First-principles data

| crystal | space group | case | method | result | lab value |
|---|---|---|---|---|---|
| monoclinic ZnLiNaTe2 | P2/m, monoclinic | - | r2SCAN+rVV10 | crystal density 4.51 g/cm³; energy relative to the most stable decomposition products 6 meV per atom; E_coh 2.80 eV atom⁻¹ | - |
| K4Zr5O12 | P-3m1 | - | r²SCAN | crystal density 4.34 g/cm³; energy relative to the most stable decomposition products -27 meV per atom; E_coh 6.32 eV atom⁻¹ | - |
| monoclinic Ga2CoMg | P21/c, monoclinic | - | r²SCAN | crystal density 6.22 g/cm³; energy relative to the most stable decomposition products -14 meV per atom; E_coh 3.25 eV atom⁻¹; DOS at the Fermi level 0.14 per eV per atom | - |
| Ruddlesden–Popper Zr2Ba3O7 | - | - | r²SCAN | crystal density 6.08 g/cm³; energy relative to the most stable decomposition products -1 meV per atom; E_coh 6.59 eV atom⁻¹ | - |
| scheelite-type barium tungstate | - | - | r2SCAN+U | crystal density 6.33 g/cm³; energy relative to the most stable decomposition products -86 meV per atom | density 6.4 g/cm³ (tetragonal) |
| Ni5GaP | P4/mmm | - | r²SCAN | crystal density 8.31 g/cm³; energy relative to the most stable decomposition products -39 meV per atom; E_coh 4.66 eV atom⁻¹; DOS at the Fermi level 0.14 per eV per atom | - |
| tetragonal In4GeSb2Te | I-42m, tetragonal | - | PBEsol | crystal density 5.60 g/cm³; energy relative to the most stable decomposition products 26 meV per atom; DOS at the Fermi level 0.00 per eV per atom | - |
| orthorhombic Y2GeAs | Cmcm, orthorhombic | - | r²SCAN | crystal density 5.65 g/cm³; energy relative to the most stable decomposition products 18 meV per atom; E_coh 5.13 eV atom⁻¹; DOS at the Fermi level 0.32 per eV per atom | - |
| cubic Al3GaSb4 | P-43m, cubic | - | r2SCAN+rVV10 | crystal density 4.56 g/cm³; energy relative to the most stable decomposition products 2 meV per atom; E_coh 3.41 eV atom⁻¹ | - |
| monoclinic potassium dititanate | C2/m, monoclinic | - | r²SCAN | crystal density 3.01 g/cm³; energy relative to the most stable decomposition products 0 meV per atom; E_coh 5.71 eV atom⁻¹ | - |
| monoclinic PtTe5 | P2/m, monoclinic | - | r²SCAN | crystal density 7.65 g/cm³; energy relative to the most stable decomposition products 43 meV per atom; E_coh 3.01 eV atom⁻¹; DOS at the Fermi level 0.23 per eV per atom | - |
| monoclinic CrReOF5·4H2O | P21, monoclinic | - | r2SCAN+U+rVV10 | crystal density 4.03 g/cm³; energy relative to the most stable decomposition products 66 meV per atom | - |
| cubic Ta3TiC4 | Pm-3m, cubic | - | r²SCAN | crystal density 12.17 g/cm³; energy relative to the most stable decomposition products 1 meV per atom; E_coh 8.19 eV atom⁻¹; DOS at the Fermi level 0.29 per eV per atom | - |
| Li2MgH4 | Pbam | - | r2SCAN+rVV10 | crystal density 1.07 g/cm³; energy relative to the most stable decomposition products 21 meV per atom; E_coh 2.43 eV atom⁻¹ | - |
| Er2Co2Al | Immm | - | r²SCAN | crystal density 8.83 g/cm³; energy relative to the most stable decomposition products 4 meV per atom; DOS at the Fermi level 0.72 per eV per atom | - |
| hafnon (hafnium silicate) | - | - | r2SCAN+U | crystal density 6.95 g/cm³; energy relative to the most stable decomposition products -40 meV per atom | density 6.97 g/cm³ (zircon type (hafnon), synthetic) |
| tetragonal FeSc2 | I4/mcm, tetragonal | ISPIN = 1 | r²SCAN | crystal density 4.38 g/cm³; E_coh 4.07 eV atom⁻¹; DOS at the Fermi level 0.908 per eV per atom | - |
| BaSr2Sb2O8 | R-3m | - | r²SCAN | crystal density 5.39 g/cm³; energy relative to the most stable decomposition products 137 meV per atom; E_coh 4.89 eV atom⁻¹ | - |
| trigonal SnGaO3 | P-31m, trigonal | - | r²SCAN | crystal density 5.34 g/cm³; energy relative to the most stable decomposition products 147 meV per atom; E_coh 4.66 eV atom⁻¹ | - |
| orthorhombic Al3AgSc4 | Pmmm, orthorhombic | - | r²SCAN | crystal density 3.92 g/cm³; energy relative to the most stable decomposition products 10 meV per atom; E_coh 4.14 eV atom⁻¹; DOS at the Fermi level 0.66 per eV per atom | - |
| hexagonal IrV2C | P63/mmc, hexagonal | - | r²SCAN | crystal density 11.16 g/cm³; energy relative to the most stable decomposition products 10 meV per atom; E_coh 6.64 eV atom⁻¹; DOS at the Fermi level 0.62 per eV per atom | - |
| Mg5Ta3N8 | R-3m | - | r²SCAN | crystal density 7.78 g/cm³; energy relative to the most stable decomposition products 36 meV per atom; E_coh 5.72 eV atom⁻¹; DOS at the Fermi level 0.16 per eV per atom | - |
| orthorhombic Ga8Pd3Ca3 | Immm, orthorhombic | - | r²SCAN | crystal density 6.36 g/cm³; energy relative to the most stable decomposition products 15 meV per atom; E_coh 3.60 eV atom⁻¹; DOS at the Fermi level 0.28 per eV per atom | - |
| Y2Fe2Cl | P63/mmc | - | r²SCAN | crystal density 5.21 g/cm³; energy relative to the most stable decomposition products 70 meV per atom; E_coh 4.44 eV atom⁻¹; DOS at the Fermi level 0.38 per eV per atom | - |